According to DFT (PBEsol), tantalum titanium boride (TaTiB4) (P6/mmm, No. 191) has a DOS within ~0.4 eV of E_F of 0.243 states/eV per atom.
According to DFT (PBE), Sb substituting for Ge (site 3 of 5) in Sn3Si3CGe5 (P3m1) (1 in 15) has a DOS within ~0.4 eV of E_F of 0.171 states/eV per atom.
According to DFT (PBEsol), a molybdenum substitutional on palladium (Mo_Pd) in 1T-PdTe2 (11.1% Mo doping, -1% biaxial strain in the (0001) plane) has a DOS within ~0.4 eV of E_F of 0.508 states/eV per atom.
According to LAK, the neutral carbon vacancy (V_C) in CSi3 (P3m1, No. 156) (calculated in a cell of 36 atoms) has a DOS within ~0.4 eV of E_F of 0.112 states/eV per atom.
According to DFT (LDA), magnesium tin selenide (MgSnSe2) (P4/mmm, No. 123) has a DOS within ~0.4 eV of E_F of 0.096 states/eV per atom.
According to r²SCAN+rVV10, a neutral O vacancy (5-fold site) in LuBa2Cu3O6 (P4/mmm) (48-atom cell) has a DOS within ~0.4 eV of E_F of 0.192 states/eV per atom.
According to DFT (r2SCAN), hafnium niobium tungsten nitride (Hf2Nb3WN6) (P3m1, No. 156) has a DOS within ~0.4 eV of E_F of 0.294 states/eV per atom.
At the revPBE level, a 2D sheet of rhenium molybdenum tungsten sulfide (ReMoW2S8) shows a DOS within ~0.4 eV of E_F of 0.261 states/eV per atom.
At the DFT (LDA) level, S substituting for N in Ti2MoCN2 (P-6m2) (1 in 8) shows a DOS within ~0.4 eV of E_F of 0.557 states/eV per atom.
According to DFT (PBE), cobalt nickel silicide (CoNi3Si4) (P2_1/m, No. 11) has a DOS within ~0.4 eV of E_F of 0.295 states/eV per atom.
According to PW91, Ta substituting for Sc in ScCd3 (P63/mmc) (1 in 6) has a DOS within ~0.4 eV of E_F of 0.586 states/eV per atom.
According to PBE+D3(BJ), Ta2PdS6 (C2/m) has a DOS within ~0.4 eV of E_F of 0.139 states/eV per atom.
According to DFT (PBE), an antimony substitutional on bismuth (Sb_Bi) (site 1 of 3) in t-Bi2Pt (1/18 substitution) has a DOS within ~0.4 eV of E_F of 0.432 states/eV per atom.
At the DFT (PBEsol) level, a neutral hafnium-on-molybdenum antisite defect (Hf_Mo) in hafnium molybdenum nitride (HfMoN2) (P-6m2, No. 187) (calculated in a cell of 36 atoms) shows a DOS within ~0.4 eV of E_F of 0.467 states/eV per atom.
According to rVV10, Mo2W2SeTe7 (Pm, No. 6) has a DOS within ~0.4 eV of E_F of 0.322 states/eV per atom.
At the revTPSS level, NbMo2 intermetallic (P-3m1, No. 164) shows a DOS within ~0.4 eV of E_F of 0.553 states/eV per atom.
According to DFT (PBEsol), the neutral nitrogen vacancy (V_N) (site 3 of 4) in Nb5TaC2N4 (P1, No. 1) (calculated in a cell of 24 atoms) has a DOS within ~0.4 eV of E_F of 0.356 states/eV per atom.
At the DFT (PBE) level, a neutral P-on-In antisite in In4P3N (P-43m) (32-atom cell) shows a DOS within ~0.4 eV of E_F of 0.065 states/eV per atom.
According to DFT (PBEsol), the neutral molybdenum vacancy (V_Mo) (site 2 of 2) in molybdenum nitride (MoN) (P6_3/mmc, No. 194) (calculated in a cell of 32 atoms) has a DOS within ~0.4 eV of E_F of 0.393 states/eV per atom.
At the DFT (r2SCAN) level, CuPtAsS2 (Cmc2_1, No. 36) shows a DOS within ~0.4 eV of E_F of 0.182 states/eV per atom.
At the DFT (r2SCAN) level, Zn substituting for B (next to 4 As) in InB2PAs2 (P3m1) (1 in 8) shows a DOS within ~0.4 eV of E_F of 0.129 states/eV per atom.
At the DFT (PBE) level, Ni5Cu intermetallic (Cm, No. 8) shows a DOS within ~0.4 eV of E_F of 1.505 states/eV per atom, a degree of spin polarisation around E_F of -64.09 % and a maximum local spin moment of 0.595 μ_B.
According to revTPSS, YRu3Si2 (P6/mmm) has a DOS within ~0.4 eV of E_F of 0.801 states/eV per atom.
According to DFT (PBE), vanadium ruthenium nitride (VRuN) (I-4m2, No. 119) has a DOS within ~0.4 eV of E_F of 0.841 states/eV per atom.
According to r²SCAN+rVV10, a neutral F interstitial in TaSiC2 (P63mc) (32-atom cell) has a DOS within ~0.4 eV of E_F of 0.304 states/eV per atom.
At the revTPSS level, Pd substituting for Au in AuAg3 (P63/mmc) (1 in 6) (remark: doubtful) shows a DOS within ~0.4 eV of E_F of 0.248 states/eV per atom.
According to r²SCAN+D3(BJ), fluorite-type LaH2 has a DOS within ~0.4 eV of E_F of 0.297 states/eV per atom.
According to DFT (r2SCAN), a neutral Ge vacancy (5-fold site) in LaRhGe3 (Fmm2) (under +1.2% of biaxial strain in the (110) plane (on the ordered crystal's own axes), 25-atom cell) has a DOS within ~0.4 eV of E_F of 0.325 states/eV per atom.
At the r²SCAN+D3(BJ) level, the neutral tellurium vacancy (V_Te) (site 3 of 8) in niobium tungsten telluride (NbW3Te8) (Pm, No. 6) (calculated in a cell of 24 atoms) shows a DOS within ~0.4 eV of E_F of 0.377 states/eV per atom.
According to DFT (PBE), calcium indium antimonide (CaInSb) (R3m, No. 160) (remark: doubtful) has a DOS within ~0.4 eV of E_F of 0.151 states/eV per atom.
According to r²SCAN+D3(BJ), the neutral selenium vacancy (V_Se) in ordered MoSe0.5Te1.5 (P2_1/m, No. 11) (calculated in a cell of 24 atoms) has a DOS within ~0.4 eV of E_F of 0.366 states/eV per atom.
At the DFT (PBE) level, a hafnium substitutional on titanium (Hf_Ti) (14-fold site) in Ti5Ga4 intermetallic (P6_3/mcm, No. 193) (Hf doping level: 10%) shows a DOS within ~0.4 eV of E_F of 1.021 states/eV per atom.